{"formula": "C8Si5W3", "sg": "Pm", "case": "neutral vacant carbon site (Va_C) (site 6 of 8), 64 atoms/cell", "xc": "HSE06", "N(E) within ~0.4 eV of EF [states/eV per atom]": 0.179}
{"formula": "GaRhZr4", "sg": "I422", "xc": "r2SCAN+D3(BJ)", "N(E) within ~0.4 eV of EF [states/eV per atom]": 0.921}
{"formula": "TiAl3-type InPd3", "case": "indium-site silver (Ag_In), site fraction 1/8", "xc": "r²SCAN", "N(E) within ~0.4 eV of EF [states/eV per atom]": 0.590}
{"formula": "Sc5Se5Te", "sg": "P-1", "xc": "HSE06", "N(E) within ~0.4 eV of EF [states/eV per atom]": 0.373}
{"formula": "AlCuNi2", "sg": "I4/mmm", "case": "aluminum-site lead (Pb_Al), site fraction 1/8", "xc": "r2SCAN+SOC", "N(E) within ~0.4 eV of EF [states/eV per atom]": 0.393}
{"formula": "Mg3Y2", "sg": "P4/mmm", "xc": "WC", "N(E) within ~0.4 eV of EF [states/eV per atom]": 0.867}
{"formula": "CdSe12Ta5", "sg": "P3", "case": "closely spaced impurity pair", "xc": "r2SCAN+D3(BJ)", "N(E) within ~0.4 eV of EF [states/eV per atom]": 0.608}
{"formula": "AlB2-type B2Cr", "case": "chromium-site tin (Sn_Cr), site fraction 1/8", "xc": "LDA", "N(E) within ~0.4 eV of EF [states/eV per atom]": 0.674, "degree of spin polarisation around EF [%]": 28.82, "total spin moment ms of the cell [μB]": 6.137, "maximum spin magnetic moment on a single atom [μB]": 0.946}
{"formula": "Ga4LaPt6", "sg": "P-6m2", "case": "neutral lanthanum antisite on the gallium site (La_Ga) (9-fold site), 33 atoms/cell", "xc": "PBEsol", "N(E) within ~0.4 eV of EF [states/eV per atom]": 0.379}
{"formula": "Zr2BiAs", "sg": "P63/mmc", "case": "Cd substituting for Bi, 1 in 8", "xc": "HSEsol", "N(E) within ~0.4 eV of EF [states/eV per atom]": 0.337}
{"formula": "InGaAl3O8", "sg": "Cm", "xc": "PBEsol", "N(E) within ~0.4 eV of EF [states/eV per atom]": 0.417}
{"formula": "PdPt2Zn3Zr3", "sg": "P31m", "case": "zinc-site aluminum (Al_Zn), site fraction 1/9", "xc": "rev-vdW-DF2", "N(E) within ~0.4 eV of EF [states/eV per atom]": 0.626}
{"formula": "PbPd9Sn2", "sg": "P-3m1", "xc": "AM05", "N(E) within ~0.4 eV of EF [states/eV per atom]": 0.470, "energy relative to the composition-weighted average of Pd3Sn and Pd3Pb in their Pm-3m forms [meV atom⁻¹]": 2.391}
{"formula": "CaLa2Zn3", "sg": "P4/mmm", "xc": "r2SCAN+SOC", "N(E) within ~0.4 eV of EF [states/eV per atom]": 0.774}
{"formula": "Au", "sg": "Im-3m", "case": "Cr substituting for Au, 6.25% Cr", "xc": "mBEEF", "N(E) within ~0.4 eV of EF [states/eV per atom]": 0.310, "degree of spin polarisation around EF [%]": 19.26, "total spin moment ms of the cell [μB]": 4.347, "maximum spin magnetic moment on a single atom [μB]": 3.929}
{"formula": "C2MgZr3", "sg": "P63/mmc", "case": "carbon-site nitrogen (N_C), site fraction 1/12", "xc": "MS1", "N(E) within ~0.4 eV of EF [states/eV per atom]": 0.502}
{"formula": "PdAl", "sg": "P213", "case": "Ni substituting for Pd, 1 in 16", "xc": "HISS", "N(E) within ~0.4 eV of EF [states/eV per atom]": 0.224}
{"formula": "Ni2CuSn", "sg": "P4/mmm", "xc": "HSE06", "N(E) within ~0.4 eV of EF [states/eV per atom]": 0.329}
{"formula": "Mg2YPt9", "sg": "P4/mmm", "case": "Cd substituting for Mg, 1 in 4", "xc": "OFR2", "N(E) within ~0.4 eV of EF [states/eV per atom]": 0.784}
{"formula": "Ni2Se2Y7", "sg": "Imm2", "xc": "PBEsol", "N(E) within ~0.4 eV of EF [states/eV per atom]": 0.896}
{"formula": "AgCu2MnSe4", "sg": "I-42m", "case": "manganese-site nickel (Ni_Mn), site fraction 1/4", "xc": "PBEsol", "N(E) within ~0.4 eV of EF [states/eV per atom]": 0.599, "degree of spin polarisation around EF [%]": 24.58, "total spin moment ms of the cell [μB]": 7.151, "maximum spin magnetic moment on a single atom [μB]": 2.862}
{"formula": "Ba3Mn2S6", "sg": "Fmmm", "case": "barium-site potassium (K_Ba) (8-fold site), site fraction 1/9", "xc": "r²SCAN", "N(E) within ~0.4 eV of EF [states/eV per atom]": 0.358, "degree of spin polarisation around EF [%]": 69.37, "total spin moment ms of the cell [μB]": 24.17, "maximum spin magnetic moment on a single atom [μB]": 3.818}
{"formula": "B1 CdO", "case": "cadmium-site tellurium (Te_Cd), site fraction 1/16", "xc": "PBEsol", "N(E) within ~0.4 eV of EF [states/eV per atom]": 0.071}
{"formula": "CoMn3Mo2", "sg": "R-3m", "xc": "HSE06", "N(E) within ~0.4 eV of EF [states/eV per atom]": 0.698, "Hill shear modulus [GPa]": 112.6, "VRH Young's modulus [GPa]": 301.8, "elastic modulus C11 [GPa]": 535.7, "elastic modulus C12 [GPa]": 252.4, "elastic modulus C13 [GPa]": 197.2}
{"formula": "B2 CoFe", "sg": "Pm-3m", "case": "Li substituting for Fe, 1 in 16", "xc": "PBEsol", "N(E) within ~0.4 eV of EF [states/eV per atom]": 0.723, "degree of spin polarisation around EF [%]": -56.15, "total spin moment ms of the cell [μB]": 68.1, "maximum spin magnetic moment on a single atom [μB]": 2.747}
{"formula": "MoN8W7", "sg": "Imm2", "xc": "HSE06", "N(E) within ~0.4 eV of EF [states/eV per atom]": 0.255}
{"formula": "MoSe4Ta2Te2", "sg": "P3m1", "case": "tellurium-site antimony (Sb_Te) (site 2 of 2), site fraction 1/8", "xc": "r2SCAN+rVV10", "remark": "doubtful: the cells may differ in a second way, such as a distortion that only some of them made, so their differences needn't come from the stated change", "N(E) within ~0.4 eV of EF [states/eV per atom]": 0.549}
{"formula": "C3Nb3Ti", "sg": "R3m", "xc": "r2SCAN+SOC", "N(E) within ~0.4 eV of EF [states/eV per atom]": 0.471}
{"formula": "AsAuC2Mn4", "sg": "P-6m2", "case": "manganese-site titanium (Ti_Mn) (site 1 of 2), site fraction 1/16", "xc": "r²SCAN", "N(E) within ~0.4 eV of EF [states/eV per atom]": 0.395, "degree of spin polarisation around EF [%]": -14.83, "total spin moment ms of the cell [μB]": 38.13, "maximum spin magnetic moment on a single atom [μB]": 2.849}
{"formula": "Cu2RuSc4Zn", "sg": "R-3m", "case": "neutral copper antisite on the ruthenium site (Cu_Ru), 32 atoms/cell", "xc": "r2SCAN+rVV10", "N(E) within ~0.4 eV of EF [states/eV per atom]": 0.643}
{"formula": "tetragonal Mo5Si3", "sg": "I4/mcm", "case": "V substituting for Mo (6-fold site), 10% V", "xc": "PBEsol", "N(E) within ~0.4 eV of EF [states/eV per atom]": 0.613}
{"formula": "Fe5MnNi3Pd", "sg": "P4mm", "xc": "PBEsol+SOC", "N(E) within ~0.4 eV of EF [states/eV per atom]": 1.000, "maximum spin magnetic moment on a single atom [μB]": 2.973, "max. abs. orbital moment on a single atom [μB]": 0.061}